Computed values

Crystal  Symmetry  System  Theory  Remark  Result
baddeleyite-type HfO<sub>2</sub>  -  Ti-Lu pair (Ti<sub>Hf</sub>–Lu<sub>Hf</sub>), charge 0, spin 1/2, about C1 symmetry, nucleus: O with 1 Ti at 1.82 Å, 1 Hf at 2.19 Å and 1 Lu at 2.24 Å, 2.58 Å from the atom with the most spin  HSE06  the sign means little, as η is near 1  ¹⁷O quadrupole coupling constant -2.03 MHz; η 0.95
alpha-Al2O3  R-3c  Y on Al's site next to Y on Al's site, charge +2, spin 1, about C1 symmetry, nucleus: O with 3 Al at 1.89 to 2.01 Å and 1 Y at 2.52 Å, 7.33 Å from the atom with the most spin  r2SCAN on HSE06 geometries  -  ¹⁷O quadrupole coupling constant -8.28 MHz; Voronoi atomic spin population ρ 0.525 electrons
m-ZrO<sub>2</sub>  -  Sc-C pair (Sc<sub>Zr</sub>–C<sub>O</sub>), charge +1, spin 1, on the O site with 3 Zr at a mean 2.09 Å, about C1 symmetry, nucleus: O with 4 Zr at 2.12 to 2.33 Å, 2.59 Å from the atom with the most spin  r2SCAN on HSE06 geometries  -  ¹⁷O quadrupole coupling constant -0.90 MHz; Voronoi atomic spin population ρ 0.040 electrons